First-principles data

[r2SCAN] Sb substituting for Si at the Al(001)/Si(001) interface, 0.42×10¹⁴ atoms/cm² (remark: an idealized interface; this method failed its lab check): n-SBH shift relative to the undoped interface = -0.03 eV
[r2SCAN+rVV10] orthorhombic Pd3S (001)/chalcopyrite CuBS2 (110): minimum interfacial distance = 2.15 Å, dipole potential step across the interface = 0.13 eV